Compound & System & Functional & Remark & Initial-state In 1s binding-energy shift (relative to its element's mean in the defect-free film) [eV] & Initial-state In 1s binding-energy shift (relative to the same atom without the defect) [eV] \\
\hline
glassy InGaZnO$_{4}$ & In atom (bonded to 5 O; to 6 O without the defect; 3.30 Å from the defect) at interstitial H (charge -1; as a hydroxyl; nearest metals Ga at 2.5 Å, In at 2.7 Å, In at 2.9 Å, In at 2.9 Å and Zn at 3.0 Å) & r²SCAN & not checked against measurements; a learned potential made the glass; it may ionize in a larger cell; metals trap two of the electrons, and in HSE06 such forms are almost never as stable as charge +1; includes a lasting rearrangement of the glass; without the cell's charged background, about 0.2 eV higher per unit of positive charge; with the core hole its sign may differ & 0.28 & 0.31 \\